Calculated properties

Calculations on the gas-phase reaction Ba(EtCp)2 → Ba(EtCp) + EtCp with ωB97M-V//PBE0-D3(BJ) (remark: not checked against measurements) yield a bond dissociation enthalpy at 298 K of 381.8 kJ/mol, a Gibbs free energy of reaction at 298 K and 1 bar of 321 kJ/mol, a Gibbs free energy of reaction at 500 K and 1 bar of 277 kJ/mol and a Gibbs free energy of reaction at 700 K and 1 bar of 233 kJ/mol.
With PW6B95-D3(BJ)//ωB97X-D3(BJ), we obtain for the gas-phase adduct of CoCl₂ with HI preceding protonolysis to CoClI and HCl (multiplicity = 4) (remark: not checked against measurements) a ΔH(298 K) relative to separated reactants of -39.8 kJ/mol.